Simulation summary

Formula	Space group	Case	Functional	Remark	Result	measured
Ir6LiAl5	Cmmm	-	PET-MAD-S 1.6 (machine-learned potential)	-	lowest ω_opt(Γ) (< 0 if imaginary) 103.4 cm^-1	-
CoRhAl4	Cmmm, #65	-	mBEEF	-	density of electronic states g(E) within roughly 0.2 eV on either side of the Fermi level 0.399 states/eV per atom	-
Au2GaSe3	Cc	-	MACE-MPA-0 (machine-learned potential)	-	average volume per atom 26.0 Å^3/atom	-
W3TaS2Se4Te2	P3m1, #156	P3m1-type order, 4% pairs of dissimilar atoms	r²SCAN+D3(BJ)	-	density of electronic states g(E) within roughly 0.4 eV on either side of the Fermi level 0.241 states/eV per atom; relative energy taking the P3m1 atomic ordering with 0% unlike-species pairs as zero -4.190 meV atom⁻¹	-
C8H26Ga2N4	P-1, #2	-	HISS	-	calculated band gap 5.39 eV	-
epsilon-tellurium(IV) iodide	-	+1.5% [001] uniaxial strain	rev-vdW-DF2	-	reciprocal of the direction-averaged inverse hole effective mass 1.439 m₀; E_strain 0.430 meV atom⁻¹; uniaxial stress (tension positive) 0.243 GPa	-
AlLu2TaO7	Cmcm, #63	-	PBEsol	-	average electron effective mass 0.34 m₀	-
Fe5In	Cmmm, #65	-	r2SCAN	-	mass density 8.210 g/cm^3; mean nearest-neighbour distance 2.503 Å; cell parameter a 4.150 Å; unit cell dimension b 12.20 Å; lattice constant c 3.148 Å; average distance from the In site to its 14 nearest neighbors 2.790 Å	-
Cd2GeO4	I-42d	-	r²SCANh	-	calculated smallest direct gap 2.428 eV	-
Mg3Zr4Al	P4/mmm, #123	-	AM05	-	formation energy per atom 0.01 eV per atom	-
distorted 1T-niobium(IV) telluride	-	biaxially strained by +3% in the (010) plane	r2SCAN	-	density of electronic states g(E) within roughly 0.2 eV on either side of the Fermi level 0.428 states/eV per atom; E_strain 9.500 meV atom⁻¹; average in-plane stress (tensile positive) 1.831 GPa	-
Ag2BrI	P4/mmm	-	LDA	-	c44 9.78 GPa; VRH Poisson's ratio 0.383; vL (polycrystal) 3.286 km s⁻¹; transverse sound velocity vt of the polycrystalline aggregate 1.429 km s⁻¹; Debye temperature (elastic) 166.9 K	-
InAl2GaP3Sb	Imm2, #44	-	r2SCAN	-	calculated band gap 0.85 eV	-
VSnPt2S8	P3m1, #156	-	r²SCAN+D3(BJ)	-	density of electronic states g(E) within roughly 0.4 eV on either side of the Fermi level 0.264 states/eV per atom; spin polarization near the Fermi level 69.35 %; maximum local spin moment 1.394 μ_B	-
AgScTe2	I-42d, #122	-	PET-OMat-S (machine-learned potential)	-	formation energy per atom -0.67 eV per atom	-
MnAu2Ga	Fm-3m, #225	-	OFR2	-	density of electronic states g(E) within roughly 0.2 eV on either side of the Fermi level 0.398 states/eV per atom; avg. Fermi velocity vF 8.288 10⁵ m/s; spin polarization near the Fermi level -22.38 %; maximum local spin moment 3.913 μ_B	-
IrPdNi4Ge4Si2	I4mm	+2.4% biaxial strain in the (100) plane	HSE06	-	average volume per atom 14.0 Å^3/atom	-
CdHg3MgTe5	R3m, #160	at 3 GPa	HSE06	-	relative change in volume ΔV/V0 -6.279 %	-
TiCo	Pnma, #62	-	HISS	doubtful: it relaxed to a cell whose proportions differ from the given one's by over 8%	calculated band gap 0.00 eV	TiCo (Pm-3m): band gap = 0 eV (a metal, no gap)
Hg6S5Te	C2, #5	-	Stillinger-Weber (force field)	without LO-TO splitting	highest optical phonon frequency at Γ 345 cm^-1	-
rubidium orthosilicate	P-1, #2	-	r2SCAN	-	average volume per atom 20.1 Å^3/atom	-
Y3Ni2AuAl3	P-62m, #189	-	SevenNet-0 (machine-learned potential)	-	lowest ω_opt(Γ) (< 0 if imaginary) 65.27 cm^-1	-
Cr2Rh2C	R-3m, #166	-	r2SCAN	-	density of electronic states g(E) within roughly 0.2 eV on either side of the Fermi level 0.858 states/eV per atom	-
PtZn3	I4/mmm, #139	-	HSE06	-	c13 95.46 GPa; c33 211.4 GPa; c44 79.09 GPa; VRH Poisson's ratio 0.319	-
Co2In3Ni2	R3m, #160	-	SevenNet-l3i5 (machine-learned potential)	-	c11 73.95 GPa; c12 81.41 GPa; c13 85.59 GPa; c33 162.0 GPa; c44 10.83 GPa	-
Ti2Re2S7Te	Pm, #6	-	rev-vdW-DF2	doubtful: it includes the strain energy of another functional's geometry	formation energy per atom -0.94 eV per atom	-
La2Mo2Al2C	C2/m, #12	-	MACE-MPA-0 (machine-learned potential)	-	compression modulus 90 GPa	-
In2AlTeSe2	Cm, #8	biaxially strained by -3% in the (001) plane	HSE06+D3	-	average volume per atom 29.3 Å^3/atom	-
TlCuBrI	P3m1, #156	-	WC	without LO-TO splitting	highest optical phonon frequency at Γ 163 cm^-1	-
Na2TlInBr4	P-1, #2	-	PBEsol	-	formation energy per atom -1.21 eV per atom	-
W2Co3PtNi2	Pmm2, #25	constrained to the Fe2Co3PtNi2 lattice	LDA	-	density of electronic states g(E) within roughly 0.2 eV on either side of the Fermi level 0.798 states/eV per atom	-
RhPdNi2Ge2	P4mm	-	SCAN	-	density of electronic states g(E) within roughly 0.2 eV on either side of the Fermi level 0.390 states/eV per atom	-